Computed values

Q: What does r2SCAN+rVV10 give for a Co adatom on Ta(110) (remark: this method missed its lab check on metal adatoms; functionals disagree on its spin)?
A: The adsorption energy from the free atom (negative if bound) is -4.680 eV.

Q: What does RPBE give for a single Cu adatom on Cu(111) with 25% of the surface-layer atoms replaced by Co (remark: the same calculation in r2SCAN+rVV10 missed its lab check on metal adatoms; the added element's arrangement is assumed)?
A: The adsorption energy from the free atom (negative if bound) is -2.462 eV.

Q: What does r2SCAN+rVV10 give for a single W adatom on bare ZrN(100) (remark: this method missed its lab check on metal adatoms; the program warned about an electronic state)?
A: The adsorption energy from the free atom (negative if bound) is -3.988 eV.

Q: What does RPBE give for a single W adatom on a pseudomorphic Nb bilayer on W(110) (remark: the same calculation in r2SCAN+rVV10 missed its lab check on metal adatoms; the added element's arrangement is assumed)?
A: The adsorption energy from the free atom (negative if bound) is -5.039 eV.

Q: What does PBEsol give for a Mo adatom on Ir(110) (remark: the same calculation in r2SCAN+rVV10 missed its lab check on metal adatoms)?
A: The adsorption energy from the free atom (negative if bound) is -6.976 eV.

Q: What does RPBE give for one Ru adatom on the Ti(0001) surface biaxially compressed by 1.5% (remark: the same calculation in r2SCAN+rVV10 missed its lab check on metal adatoms)?
A: The adsorption energy from the free atom (negative if bound) is -6.390 eV.

Task: estimate the RPBE result for a single F atom adsorbed on the bare Ta-terminated θ-TaN(0001) surface (remark: not checked against measurements).
Answer: adsorption energy from the free atom (negative if bound) -5.440 eV

Q: What does r2SCAN+rVV10 give for a single Cu adatom on Ru(0001) with Pt in a quarter of its top layer (remark: this method missed its lab check on metal adatoms; the added element's arrangement is assumed)?
A: The adsorption energy from the free atom (negative if bound) is -3.539 eV.

Q: What does HSE06+D3(BJ)//r2SCAN+rVV10 give for a lone Ni ad-atom directly on AlN(10-10), with no layer in between (remark: the same calculation in r2SCAN+rVV10 missed its lab check on metal adatoms; functionals disagree on its spin)?
A: The adsorption energy from the free atom (negative if bound) is -2.482 eV.

Q: What does rev-vdW-DF2 give for a single Rh adatom on bare GaN(10-10) (remark: the same calculation in r2SCAN+rVV10 missed its lab check on metal adatoms)?
A: The adsorption energy from the free atom (negative if bound) is -3.424 eV.

Q: What does r2SCAN+rVV10 give for a single Mo adatom on Hf(0001) (remark: this method missed its lab check on metal adatoms; functionals disagree on its spin; the slab's magnetism may be an artefact)?
A: The adsorption energy from the free atom (negative if bound) is -3.940 eV.

Task: estimate the PBEsol result for a Ru adatom on Ag(111) (remark: the same calculation in r2SCAN+rVV10 missed its lab check on metal adatoms).
Answer: adsorption energy from the free atom (negative if bound) -3.047 eV